Calculated properties

At the rev-vdW-DF2 level, a neutral V_Sb center (site 1 of 2) in Sb3Se4 in R-3m, No. 166 (49-atom cell, Se-rich) (remark: doubtful: it includes the strain energy of another functional's geometry) shows an E_form of -1.32 eV.

According to TPSS, a neutral Mg-on-Na antisite (site 3 of 4) in Na4MgSi2Se6 in C2 (26-atom cell, from the pure elements) (remark: doubtful: it includes the strain energy of another functional's geometry) has an E_form of 1.76 eV.

At the MACE-MPA-0 (machine-learned potential) level, a neutral S_Cd center (site 5 of 6) in ordered CdS0.875Se0.125 in Pmm2, No. 25 (32-atom cell, from the pure elements) shows an E_form of 2.88 eV.

According to r2SCAN+D3(BJ), a neutral V_I center in ordered AgBr0.75I0.25 in I-42m, No. 121 (32-atom cell, from the pure elements) (remark: doubtful: it includes the strain energy of another functional's geometry) has an E_form of 2.89 eV.